Within PBE, K$_{2}$NiO$_{6}$H$_{6}$ (R$\bar{3}$, No. 148) is found to have a ΔE$_{f}$ of -1.11 eV/atom. Within r²SCAN, AgLiO$_{2}$ (F222, No. 22) is found to have a ΔE$_{f}$ of -0.85 eV/atom. Within r²SCAN, Ni$_{2}$SeS (P$\bar{6}$m2, No. 187) is found to have a ΔE$_{f}$ of -0.40 eV/atom. K3AgCr2O8 (P-3m1) was studied in r²SCAN+rVV10, where its ΔE$_{f}$ equals -1.94 eV/atom. Within r²SCAN, Pd3Tl (Pm-3m) is found to have a ΔE$_{f}$ of -0.21 eV/atom. double perovskite BiYBa$_{2}$O$_{6}$ was studied in r²SCAN+rVV10, where its ΔE$_{f}$ equals -2.74 eV/atom. V$_{4}$Se$_{5}$S$_{4}$I$_{4}$ (P4/nmm, No. 129) was studied in r²SCAN+D4, where its ΔE$_{f}$ equals -0.69 eV/atom. Within r²SCAN, MnBaS$_{4}$ (I$\bar{4}$2d, No. 122) is found to have a ΔE$_{f}$ of -1.06 eV/atom.